Simulation summary

- Ag_3/O-TiN(111) (full O layer on the next N sites), lowest total energy among the structures sampled, no cluster-surface reaction: r2SCAN+rVV10 (remark: this method missed its lab check; an idealized termination) average adatom–adatom binding energy per atom of the cluster, isolated-adatom reference (positive = attractive) 0.59 eV, energy cost of splitting off one atom as an isolated adatom 1.54 eV, energy per metal atom referenced to the bulk phase of the metal 1.29 eV, average binding energy per atom of the supported cluster, free-atom reference (positive = bound) 1.88 eV
- Sn_4 cluster on graphene, lowest total energy among the structures sampled, no cluster-surface reaction: rev-vdW-DF2 (remark: the same calculation in r2SCAN+rVV10 missed its lab check) average adatom–adatom binding energy per atom of the cluster, isolated-adatom reference (positive = attractive) 1.98 eV, energy cost of splitting off one atom as an isolated adatom 3.25 eV, energy required to break up into separate 2- and 2-atom clusters on the surface 3.84 eV
- supported Cu_2 cluster on bare α-Al2O3(0001), lowest total energy among the structures sampled, no cluster-surface reaction: HSE06+D3(BJ)//r2SCAN+rVV10 (remark: the same calculation in r2SCAN+rVV10 missed its lab check; the flat form isn't level) average adatom–adatom binding energy per atom of the cluster, isolated-adatom reference (positive = attractive) 1.06 eV, energy cost of splitting off one atom as an isolated adatom 2.12 eV, average binding energy per atom of the supported cluster, free-atom reference (positive = bound) 2.12 eV
- supported Cu_6 cluster on NH2- and NH-covered β-Si3N4(10-10) (4.5 and 4.5 per nm², respectively), lowest total energy among the structures sampled, no cluster-surface reaction: HSE06+D3(BJ)//r2SCAN+rVV10 (remark: the same calculation in r2SCAN+rVV10 missed its lab check; may include a change of the surface itself) average adatom–adatom binding energy per atom of the cluster, isolated-adatom reference (positive = attractive) 1.25 eV